1. Zn5Cu (P4/mmm), on the lattice of Ag5Cu: PBEsol+SOC average DOS within approximately ±0.2 eV of the Fermi level 0.359 states/eV per atom
2. W₂Ru₃Ni (Cm, no. 8): r2SCAN+rVV10 average DOS within approximately ±0.2 eV of the Fermi level 0.996 states/eV per atom